O vacancy with one H inside, in amorphous InWO (cation ratio In:W = 5:1) / DFT-r2SCAN (remark: a learned potential made the glass; not checked against measurements) / site-to-site variation (standard deviation) of the reaction energy per H, vacancy (q = 0) filled from H2 gas to give the filled vacancy (q = +1), Fermi level at CBM: 1.10 eV